Simulation summary

HSE06+D3 run on hexaiodobenzene (C6I6) finished: minimum first-shell distance around I = 2.088 Å, longest I–X distance (X = first-shell neighbor) = 2.091 Å